Calculated properties

At the PET-OMat-S (machine-learned potential) level, FeGa2Si (space group P63/mmc) (-1.2% biaxial strain in the (0001) plane) shows an energy difference ΔE with respect to the unstrained lattice of 4.133 meV/atom and an average in-plane stress (σxx + σyy)/2 (tensile > 0) of -3.994 GPa.

At the PET-OMat-S+D3(BJ) (machine-learned potential) level, InGaS3 (space group Cmc21, No. 36) (under biaxial strain of +1.5% in the (010) plane) shows an energy difference ΔE with respect to the unstrained lattice of 3.929 meV/atom and an average in-plane stress (σxx + σyy)/2 (tensile > 0) of 1.845 GPa.

According to DFT (LDA), MoN2 (space group P63/mmc) (+1.6% uniaxial strain along [1-100]) has an energy difference ΔE with respect to the unstrained lattice of 3.514 meV/atom and a uniaxial normal stress (compression negative) of 7.539 GPa.

At the DFT (r2SCAN) level, Na2PbCdCl6 (space group R3, No. 146) (uniaxial strain ∥ [1-100]: +1%) shows an energy difference ΔE with respect to the unstrained lattice of 0.195 meV/atom and a uniaxial normal stress (compression negative) of 0.238 GPa.

At the DFT-PBEsol level, WAlO4 (space group C2/m, No. 12) (under biaxial strain of +0.5% in the (010) plane) shows an energy difference ΔE with respect to the unstrained lattice of 0.762 meV/atom and an average in-plane stress (σxx + σyy)/2 (tensile > 0) of 2.443 GPa.

According to DFT (LDA), Mg2C3 (space group C2/m, No. 12) (under biaxial strain of +1.5% in the (100) plane) has an energy difference ΔE with respect to the unstrained lattice of 2.113 meV/atom and an average in-plane stress (σxx + σyy)/2 (tensile > 0) of 2.145 GPa.

At the MACE-MPA-0 (machine-learned potential) level, TeO3 (space group R-3c, No. 167) (under biaxial strain of -1.5% in the (11-20) plane) shows an energy difference ΔE with respect to the unstrained lattice of 5.090 meV/atom and an average in-plane stress (σxx + σyy)/2 (tensile > 0) of -4.567 GPa.

According to PET-MAD-S 1.6 (machine-learned potential), Zr8AgAuIn2 (space group C2/m) (+2% biaxial strain in the (001) plane) (remark: doubtful: it relaxed to a cell whose proportions differ from the given one's by over 8%) has an energy difference ΔE with respect to the unstrained lattice of 0.744 meV/atom and an average in-plane stress (σxx + σyy)/2 (tensile > 0) of 0.276 GPa.

At the DFT (r2SCAN) level, In3Al4P7 (space group R3m) (+1.2% uniaxial strain along [1-100]) shows an energy difference ΔE with respect to the unstrained lattice of 1.154 meV/atom and a uniaxial normal stress (compression negative) of 1.364 GPa.

At the PET-OMat-S+D3(BJ) (machine-learned potential) level, Sn3Si2Ge (space group Imm2) (-0.5% biaxial strain in the (001) plane) shows an energy difference ΔE with respect to the unstrained lattice of 0.354 meV/atom and an average in-plane stress (σxx + σyy)/2 (tensile > 0) of -0.435 GPa.

At the DFT-PBEsol level, Ta3Pd2 (space group I4/mmm) (-2% biaxial strain in the (001) plane) (remark: doubtful) shows an energy difference ΔE with respect to the unstrained lattice of 12.22 meV/atom.

According to MACE-MPA-0 (machine-learned potential), ScAg3As2O8 (space group C2/m, No. 12) (uniaxial strain ∥ [010]: +2%) has an energy difference ΔE with respect to the unstrained lattice of 1.505 meV/atom and a uniaxial normal stress (compression negative) of 1.732 GPa.

At the DFT (r2SCAN) level, AlB2P2As (space group Imm2, No. 44) (under biaxial strain of +1% in the (100) plane) shows an energy difference ΔE with respect to the unstrained lattice of 2.823 meV/atom and an average in-plane stress (σxx + σyy)/2 (tensile > 0) of 3.061 GPa.

At the DFT (LDA) level, trigonal Se (uniaxial strain ∥ [0001]: +2%) (remark: doubtful: it relaxed to a cell whose proportions differ from the given one's by over 8%) shows an energy difference ΔE with respect to the unstrained lattice of 2.244 meV/atom and a uniaxial normal stress (compression negative) of 1.581 GPa.

At the DFT (r2SCAN) level, Ba2BiTaO6 (space group R-3) (+2% biaxial strain in the (10-10) plane, other dimensions held) shows an energy difference ΔE with respect to the unstrained lattice of 10.43 meV/atom and an average in-plane stress (σxx + σyy)/2 (tensile > 0) of 5.319 GPa.

According to MACE-MPA-0 (machine-learned potential), paraelectric BaAl2O4 (uniaxial [0001] strain of +3%, laterally clamped) has an energy difference ΔE with respect to the unstrained lattice of 8.039 meV/atom and a uniaxial normal stress (compression negative) of 5.397 GPa.

According to PET-OMat-S (machine-learned potential), Mg3ZnO4 (space group Pmm2) (+3% biaxial strain in the (001) plane) has an energy difference ΔE with respect to the unstrained lattice of 10.35 meV/atom and an average in-plane stress (σxx + σyy)/2 (tensile > 0) of 4.673 GPa.

At the DFT (LDA) level, SiGe (space group Imm2, No. 44) (-2.4% biaxial (001) strain at constant perpendicular cell length) shows an energy difference ΔE with respect to the unstrained lattice of 16.18 meV/atom and an average in-plane stress (σxx + σyy)/2 (tensile > 0) of -5.079 GPa.

At the GFN1-xTB (tight binding) level, Al4P3As (space group R3m, No. 160) (under biaxial strain of -1.5% in the (0001) plane) shows an energy difference ΔE with respect to the unstrained lattice of 4.681 meV/atom and an average in-plane stress (σxx + σyy)/2 (tensile > 0) of -2.390 GPa.

At the TPSS level, InSb-I (under biaxial strain of +3% in the (111) plane) shows an energy difference ΔE with respect to the unstrained lattice of 13.89 meV/atom and an average in-plane stress (σxx + σyy)/2 (tensile > 0) of 2.220 GPa.

According to BEEF-vdW, ZrS2Br2 (space group C2/m) (+2% biaxial strain in the (001) plane, other dimensions held) has an energy difference ΔE with respect to the unstrained lattice of 4.908 meV/atom and an average in-plane stress (σxx + σyy)/2 (tensile > 0) of 1.398 GPa.

According to DFT (r2SCAN), HgZnSeS (space group Cc) (-2.4% uniaxial strain along [010]) has an energy difference ΔE with respect to the unstrained lattice of 2.740 meV/atom and a uniaxial normal stress (compression negative) of -1.504 GPa.

According to DFT-PBEsol, calcite (CaCO3) (+2.25% biaxial (10-10) strain at constant perpendicular cell length) has an energy difference ΔE with respect to the unstrained lattice of 5.706 meV/atom and an average in-plane stress (σxx + σyy)/2 (tensile > 0) of 3.630 GPa.

At the DFT (r2SCAN) level, Cu2ZnSiS4 (space group Pmn21) (+0.75% uniaxial strain along [001]) shows an energy difference ΔE with respect to the unstrained lattice of 0.468 meV/atom and a uniaxial normal stress (compression negative) of 1.123 GPa.